Simulation summary

| crystal | symmetry | case | method | remark | result |
|---|---|---|---|---|---|
| amorphous In-Ga-Zn oxide (In:Ga:Zn = 4:2:3) | - | In atom (bonded to 5 O; 2.78 Å from the defect) at interstitial H (charge -1; as a hydroxyl; nearest metals In at 2.3 Å, In at 2.5 Å, Zn at 2.5 Å, In at 2.6 Å and In at 2.8 Å) | r2SCAN | not checked against measurements; a learned potential made the glass; metals trap two of the electrons, and in HSE06 such forms are almost never as stable as charge +1; without the cell's charged background, about 0.2 eV higher per unit of positive charge; with the core hole its sign may differ | initial-state chemical shift of the In 1s binding energy from its mean in the defect-free film 0.29 eV; initial-state ΔBE(In 1s) vs. the same atom without the defect 0.17 eV |
| InGaZnO4 | P2/m | Ga-site vanadium, Ga and Zn ordered in rows, charge +1, spin 1/2, about Cs symmetry, nucleus: Zn with 4 O at 1.96 to 2.02 Å, 3.25 Å from the atom with the most spin, mean of 2 alike | r²SCAN on HSE06 geometries | - | quadrupole coupling constant of ⁶⁷Zn -7.54 MHz; site spin magnetisation (Voronoi-cell integration) 0.003 electrons |
| acid dissociation [Ti(C4H4O6)(OH)2(H2O)2] ⇌ [Ti(C4H3O6)(OH)2(H2O)]⁻ + H2O + H⁺ in aqueous solution | - | ligand, in any protonation state: L-tartrate | PBE0-D3(BJ)/SMD//B3LYP-D4 with no outer waters and a literature proton hydration energy | the same calculation in ωB97M-V/SMD missed its lab check; the method's mean absolute error on like measurements is 4.1 log units | acid dissociation constant (pKa) at 25 °C 1.6 |
| nonpolar o-phase (Pbcn) Hf0.5Zr0.5O2 (111) film with 5 layers of metal ions and vacuum on both sides | - | 2 H2O adsorbed on each side of the slab per 48 Å² cell, Hf and Zr on alternating planes, indexed to a 4.9 × 5.7 × 5.2 Å bulk cell | r²SCAN+rVV10 | not checked against measurements | longitudinal surface stress along the 7.18 Å edge of the surface cell (negative if compressive) 1.40 N/m; in-plane surface stress normal to the 7.18 Å lattice vector (positive = tensile) 0.64 N/m; shear surface stress abs(f12) (axis 1 along the 7.18 Å lattice vector) 0.70 N/m |
| amorphous oxide of In and Ga in the atomic ratio 1:5 | - | In atom (neighbours O at 2.00, 2.04, 2.23, 2.28, 2.45 and 2.47 Å; nearest metal Ga at 3.30 Å; 5.88 Å from the defect) at an O vacancy holding one H (charge 0; as H on metal; the missing O was bonded to 3 Ga; nearest metals Ga at 1.8 Å, Ga at 1.9 Å, Ga at 2.2 Å, Ga at 3.3 Å and In at 3.9 Å) | LAK on r²SCAN geometries | a learned potential made the glass; the structure isn't a minimum in HSE06; this form is never the stable one in HSE06 | s-channel spin population in the atom's projector augmented-wave sphere 0.002 electrons; l = 1 projected spin population in the atom's PAW augmentation sphere 0.000 electrons; l = 2 spin population in the atom's PAW augmentation sphere 0.000 electrons |
| bare W(110) | - | butanethiol adsorbed, 1.13 nm² cell, gas at 10 Pa | transition-state theory on r²SCAN+rVV10 | - | log10 θeq of the intact molecule at 250 °C, neglecting reactions 0.0 |
| thermal ALD of IrSi on Si-terminated IrSi(011) (axes b < a < c) from IrCp(CO)2, then SiHCl3, then H2 | - | doses: 10 Pa for 2 s then 100 Pa for 10 s then 100 Pa for 10 s, with 5 s purges | a mean-field microkinetic model on r²SCAN+rVV10//rev-vdW-DF2 (worse than guessing on published processes) | this model missed its lab check; growth from the precursor alone may be false; the precursor already loosens a ligand as it lands; the model has no sink for the precursor's carbon, so any that stays limits growth; some by-products' volatility is assumed; no growth of IrSi, with solid C favoured; that may be false, as this functional puts deposition too far uphill; not yet steady | net Ir loading per cycle at T = 200 °C 0.00 atoms/nm²; net Si loading per cycle at T = 200 °C 0.00 atoms/nm² |
| α-cristobalite SiO2(101) with an F coverage of 4.9 nm⁻² | - | ligand transfer F* + AlCl(CH3)2 → Cl* + AlF(CH3)2, which hands Cl to a top Si atom (originally bonded to 3 O and 1 F), A = 1.63 nm² per surface cell | RPBE//r²SCAN+rVV10 | not checked against measurements | reactant adsorption energy before reaction (negative means binding) 0.13 eV; ΔE_rxn (separated reactants → separated products) 0.31 eV |
| NH2- and H-covered AlN(10-10), each outermost Al bearing one NH2 and each outermost N one H | - | reaction N-AlEt2* + N2H4 → N-AlEt(NHNH2)* + C2H6 (co-reactant's ligand exchange; following N-H* + AlEt3 → N-AlEt2* + C2H6; the grafted Al is bonded to one N and one NH2 of the surface), lateral cell area of 0.93 nm² | transition-state theory on ωB97M-V//r²SCAN+rVV10 | r2SCAN+rVV10 missed its lab check on barriers | log10[k(100 °C)/s⁻¹], starting from the adsorbed state -8.4; log10[k(200 °C)/s⁻¹], starting from the adsorbed state -4.0; log10[k(300 °C)/s⁻¹], starting from the adsorbed state -1.1; log10[k(400 °C)/s⁻¹], starting from the adsorbed state 0.9 |
| anatase TiO2:B (2 B replacing Ti, 1 O vacancy, 12-formula-unit cell) | - | lowest-energy config. found, stress σ = 0, s.g. P1, ideal anatase axes a ≤ b | PBEsol on r²SCAN+rVV10 geometries | not checked against measurements | average BEC of B along a 3.01 e; bb component of the Born effective charge tensor averaged over B sites 2.79 e; mean Born effective charge Z*cc of B 2.84 e; average BEC of Ti along a 6.01 e; bb component of the Born effective charge tensor averaged over Ti sites 5.91 e; mean Born effective charge Z*cc of Ti 5.32 e |
| intermediate in the aqueous cleavage of the Sc-O bond of Sc(OH)F(H2O)-OSc(OH)2(H2O) (a cluster model of Sc2O3) by HF with H3O⁺ | - | 3 further explicit waters, etchant at 1 mol/L, its parts already together, a path on which the metal first binds the new group; at this point: with the bond whole and a new group other than water on the metal | B3LYP-D4/C-PCM | - | Sc–O_LG distance (LG: leaving group) 2.136 Å |
| amorphous In2O3 | - | O atom (bonded to 3 In; 3.36 Å from the defect) at an O vacancy (charge 0; the missing O was bonded to 4 In; nearest metals In at 1.8 Å, In at 2.0 Å, In at 2.6 Å, In at 3.0 Å and In at 3.7 Å) | LAK on r²SCAN geometries | such values missed their lab check; a learned potential made the glass; it may ionize in a larger cell | ¹⁷O quadrupolar coupling constant C_Q 5.13 MHz |